First-principles data

- amorphous SiO₂ surface at a coverage of 4.1 OH per nm², C atom (in C5H13O2Si; bonded to 3 H and O; one of 2 alike) of the adsorbed product of the step O-H* + Si(nPr)(OMe)3 → O-Si(nPr)(OMe)2* + MeOH, adsorbed at a surface density of 0.69 × 10¹⁴ per cm²: HSE06 ΔSCF on r²SCAN+rVV10 geometries (remark: its lab check passed, but had no case like this; one small patch, and a learned potential made the glass; the surface is metastable, as it has a lower form; the product may have lower forms) EB(C 1s) (adsorbate-free surface E_vac = 0, calibrated to one experimental line) 292.56 eV
- bare Ru(0001), C atom (bonded to H and 2 C; one of 2 alike) of intact adsorbed MgCp2, coverage 0.99 per nm²: RPBE ΔSCF on r²SCAN+rVV10 geometries (remark: its lab check passed, but had no case like this; partly dissociated, with a bond stretched by over 18%) binding energy of the C 1s photoemission line (zero at the Fermi level, calibrated using one measured line) 284.30 eV
- bare monoclinic HfO2(-111), C atom (bonded to O and 2 C) of intact adsorbed acetylacetone (enol), coverage 0.76 per nm²: HSE06 ΔSCF on r²SCAN+rVV10 geometries (remark: its lab check passed, but had no case like this; at best metastable, as a reacted form is lower) EB(C 1s) (adsorbate-free surface E_vac = 0, calibrated to one experimental line) 292.03 eV